Calculated properties

Formula, Symmetry, System, Method, Remark, E_form [eV]
Sn₃Hf₂S₁₀, P3̄m1, "V_{S} (q = 0) defect (site 5 of 5), 45-atom cell, from the pure elements", PET-OMAD-S+D3(BJ) (machine-learned potential), -, 1.98
Cu₆Pt, I4/mmm, "V_{Cu} (q = 0) defect (site 3 of 3), 35-atom cell, Pt-rich", PBEsol, -, 1.15
InAl5As5Sb, Cm, "neutral Al vacancy (site 4 of 5), 36-atom cell, from the pure elements", HSE06, doubtful: it includes the strain energy of another functional's geometry, 4.06
Sc2NiIn, P4/mmm, "neutral Sc interstitial, 32-atom cell, from the pure elements", PBEsol, -, 3.34